{"compound": "gaseous AlF2Cl", "method": "HSE06-D3(BJ)//r2SCAN+rVV10", "remark": "only r2SCAN+rVV10 has a lab check's verdict", "energy of dimerization per dimer, negative for a bound dimer [eV]": -2.05}